Within optB88-vdW, In8Sn3 (C2/m) (remark: doubtful: the k-mesh, or the interpolation on it, may be too coarse) is found to have a N(E) within ~0.4 eV of EF of 0.426 states/eV per atom.